| crystal | space group | case | functional | remark | result |
|---|---|---|---|---|---|
| one Zn atom on free-standing monolayer h-BN with a four-atom hole (one N and its three neighbours) | - | where it lands | r²SCAN+rVV10 | this method missed its lab check | distance from the sheet's mid-plane 0.06 Å |
| bond scission in Mo(NH$_{3}$)F* to give MoF* and NH$_{3}$* on a β-Mo$_{2}$N(001) slab terminated by Mo and N atoms | - | - | harmonic transition-state theory on r²SCAN+rVV10//rev-vdW-DF2 | the same calculation in rev-vdW-DF2 missed its lab check on barriers; the program warned about an electronic state | base-10 logarithm of the per-site reverse rate constant in s⁻¹ at 300 °C and unit coverages 6.9 |
| alpha-AlF$_{3}$ | R$\bar{3}$c | Mo$_{\mathrm{i}}$ center | DD-RSH-CAM | a lower state may be missing; less sure for a partly filled d or f shell; an unsure finite-size correction; the carriers may be the host's own; a charge may not be stable; the host's gap may be too wide; this method missed its lab check | E(5+/4+) - E$_{VBM}$ 2.57 eV; E$_{CBM}$ - E(5+/4+) 12.95 eV |
| BaPdSb$_{2}$ | Cmcm | r2SCAN-optimized geometry with lattice parameters a < c < b | DFT (r2SCAN) | without dispersion, so weakly bound layers or chains may lie too far apart | Sharvin conductance per unit area through the (001) plane 0.329 ×10¹⁵ S/m²; Sharvin conductance per unit area through the (100) plane 0.269 ×10¹⁵ S/m²; Sharvin conductance per unit area through the (010) plane 0.141 ×10¹⁵ S/m²; Sharvin conductance per unit area through the (110) plane 0.264 ×10¹⁵ S/m²; Sharvin conductance per unit area through the (101) plane 0.317 ×10¹⁵ S/m²; Sharvin conductance per unit area through the (011) plane 0.322 ×10¹⁵ S/m² |
| Mo_5 on TiN(111) with the next N plane completely substituted by NH groups | - | best structure from the search, no reaction with the substrate | RPBE | the same calculation in r2SCAN+rVV10 missed its lab check; rests on an intact structure that is metastable against reacting with the surface; an idealized termination | binding energy per atom relative to isolated adatoms (positive = bound) 0.92 eV; detachment energy of one atom to an isolated adatom 1.11 eV; E$_{form}$ per atom (vs. bulk metal) 2.26 eV; average binding energy per atom of the supported cluster, free-atom reference (positive = bound) 3.39 eV; dissociation energy into adsorbed 3-atom and 2-atom clusters 2.56 eV |
| Mg/1T-SnS$_{2}$ monolayer with one upper-face S monovacancy (one Mg atom, no substrate) | - | as adsorbed, bottom-side approach | r²SCAN+rVV10 | this method missed its lab check | Δz from the sheet mid-plane (positive upward) -2.68 Å |
| the gas-phase dissociation AlCl2(NCO)⁻ → AlCl2⁻ + NCO | - | - | ωB97M-V//ωB97X-D3(BJ) | not checked against measurements | dissociation energy D_0 4.04 eV |
| glassy Ga$_{2}$O$_{3}$ | - | Ga atom (bonded to 5 O; 3.42 Å from the defect) at interstitial H (charge -1; as H on metal; nearest metals Ga at 1.7 Å, Ga at 1.8 Å, Ga at 2.6 Å, Ga at 3.2 Å and Ga at 3.4 Å) | DFT (r2SCAN) | not checked against measurements; a learned potential made the glass; usually not the lowest form at this charge; without the cell's charged background, about 0.2 eV higher per unit of positive charge; with the core hole its sign may differ | Ga 1s binding energy shift in the initial-state approximation, relative to the Ga mean in the pristine film -0.11 eV; initial-state gallium 1s core-electron binding energy minus that of the same atom without the defect -0.05 eV |
| bond scission of adsorbed SiHN(CH$_{3}$)$_{2}$ that gives SiN(CH$_{3}$)$_{2}$* and H* on molybdenum (110) | - | - | rev-vdW-DF2 | this method missed its lab check | barrier height from the adsorbed reactant to the transition state 0.02 eV |
| bixbyite In2O3 | Ia-3 | C on O's site next to N on O's site, charge +3, C1 symmetry, local vibrational mode: the 5th highest of 7 | DFT (r2SCAN) | its lab check passed, but had no case like this | Δω$_{harm}$ (¹⁴N → ¹⁵N at the defect N) -14.6 cm-1; ¹²C→¹³C isotope shift of the harmonic frequency for the defect's C atom -1.8 cm-1 |
| polar orthorhombic (Pca21) HfO$_{2}$ with Nd on 6.25% of the cation sites and compensating vacancies on 1.56% of the O sites | - | zero stress, single Hf$_{30}$Nd$_{2}$O$_{63}$ SQS cell, homogeneous polarization switching with polar and spacer layers interchanged | DFT (r2SCAN) | not checked against measurements; another path to the same state is lower | barrier height for polarization switching 62.8 meV per formula unit |
| an isolated pair of neutral Y and Nb atoms | - | lowest electronic state found, relative to the separate atoms | scalar-relativistic MP2 | not checked against measurements; far from CCSD(T), as second order isn't enough | interatomic potential at 1.6 Å 8.872 eV |
| reaction Ru(tmm)(CO)3* → Ru(tmm)(CO)2* + CO* on Ru(0001) precovered with 1.9 tmm per nm² | - | 1.59 nm² cell, tmm: trimethylenemethane | harmonic transition-state theory on optB88-vdW//rev-vdW-DF2 | the same calculation in rev-vdW-DF2 missed its lab check on clean surfaces' barriers; may be too fast, as any rise to the separated fragments isn't counted | log₁₀ of the forward rate constant k$_{f}$ (s⁻¹) at 200 °C 11.7; log₁₀ of the forward rate constant k$_{f}$ (s⁻¹) at 300 °C 11.8; log₁₀ of the forward rate constant k$_{f}$ (s⁻¹) at 400 °C 12.0; log10 of the reactive sticking coefficient at 300 °C, neglecting site blocking by the layer 0.0 |
| amorphous SiO$_{2}$ with 4.1 OH/nm² | - | reaction O-H* + O-SiMe2(NMe2)* → (O)2SiMe2* + HNMe2 (later ligand exchange; following O-H* + SiMe2(NMe2)2 → O-SiMe2(NMe2)* + HNMe2; the grafted Si is bonded to one O of the surface), 1.45 nm² simulation cell | r²SCAN+rVV10 | one patch of a glass that a learned potential made | new Si-O bond length in the product 1.68 Å |
| clean Ir(111) surface | - | Pt atom (in C9H15Pt; bonded to 8 C) of the adsorbed product of the step Pt(MeCp)Me3 → C9H15Pt* + H* (Pt(MeCp)Me3 dissociates at a C-H bond of the ring's methyl), areal coverage of 0.98 per square nanometer | r²SCAN on r²SCAN+rVV10 geometries | the product may have lower forms | Bader charge on Pt in the ground state 0.48 e |
| missing O atom near the interface of amorphous HfO$_{2}$ with amorphous InGaZn$_{4}$O$_{7}$ | - | layer: amorphous InGaZn$_{4}$O$_{7}$, distance from interface 2: 2.0 Å, bonded atoms: 1 Ga + 1 In + 2 Zn | DFT (r2SCAN) | one site in one model; the defect moves or rebonds away from this site; includes a wider rearrangement of the stack; not converged with the cell's size; a lower structure may be missing; the same calculation in HSE06 missed its lab check | effective U for charge state +1 -1.59 eV |
| Bi substituting for Al at the Σ7 (321)[-111] symmetric tilt grain boundary in fcc Al | - | 52-site bicrystal (narrowest width 4.9 Å, GBs 14 Å apart) with one Bi per 0.30 nm² of GB, stretched normal to the GB plane at 0 K with the lateral cell vectors frozen | RPBE | not checked against measurements; a rearranged structure's, as it gave way in part first, so it may depend much on the loading steps; usually a few % past an instability | ideal tensile strength (ITS, max. normal stress) 6.1 GPa |
| CH$_{3}$C(CH$_{3}$)O adsorbate on the silicon-terminated (111) face of TiSi$_{2}$ in the C54 structure | - | - | r²SCAN+rVV10//rev-vdW-DF2 | the same calculation in rev-vdW-DF2 missed its lab check | surface binding energy of the adsorbate, E$_{b}$ (negative if bound) -1.24 eV; ΔE$_{f}$ (vs. CH$_{4}$(g), H$_{2}$O(g), H$_{2}$(g)) 1.99 eV |
| 3-layer stack of InSe in AbbA CaaC AbbA stacking | - | sites labeled bottom to top, uppercase for anions, external vertical field D/ε0, upward taken as positive, frozen geometry, potential in the vacuum above minus that below, external linear potential removed | HSE06 on r²SCAN+rVV10 geometries | not checked against measurements | electrostatic potential step Δφ at -2 V/nm -4289.6 mV; electrostatic potential step Δφ at 0 V/nm 0.0 mV; electrostatic potential step Δφ at 2 V/nm 4289.6 mV |
| a-In–Ga–Zn–O with cation ratio In:Ga:Zn = 2:1:2 | - | Ga atom (neighbours O at 1.80, 1.81, 1.86 and 1.86 Å; nearest metal Ga at 3.12 Å), melt-quench model no. 1, without defects | DFT (r2SCAN) | not checked against measurements; a learned potential made the glass | Ga 1s binding energy shift in the initial-state approximation, relative to the Ga mean in the pristine film -0.30 eV |
| gas-phase dissociation AlH3(NCMe) → AlH3 + MeCN | - | NCMe: acetonitrile | PBE0-D3(BJ)//ωB97X-D3(BJ) | not checked against measurements | bond dissociation energy D_0 0.92 eV |
| the gas-phase dissociation HfCp2F⁻ → HfCp2 + F⁻ | - | - | ωB97M-V//ωB97X-D3(BJ) | not checked against measurements; a ground state's spin is unsure | dissociation energy D_0 3.67 eV |
| HfO$_{2}$ | Pca2$_{1}$ | Ti$_{\mathrm{Hf}}$ center, minimum-energy configuration at every charge state | DD-r²SCAN | the supercell may bias an open shell's anisotropy; not checked against measurements | P$_{min}$ (q = -1, E$_{F}$ at VBM), lowest principal value of the elastic dipole tensor P$_{ij}$ (P > 0 for expansion) -3.0 eV; elastic dipole tensor, middle principal component, q = -1, E$_{F}$ at VBM, positive if the defect expands the lattice -1.7 eV; P$_{1}$ in the -1 charge state for E$_{F}$ = E$_{v}$ (elastic dipole principal values ordered P$_{1}$ ≥ P$_{2}$ ≥ P$_{3}$, positive for dilatation of the crystal) 0.5 eV |
| gas-phase dissociative electron attachment e⁻ + Si(nPr)(OMe)3 → Si(nPr)(OMe)2⁻ + OCH3 | - | - | PBE0-D3(BJ)//ωB97X-D3(BJ) | not checked against measurements | 0 K thermochemical threshold energy 3.86 eV |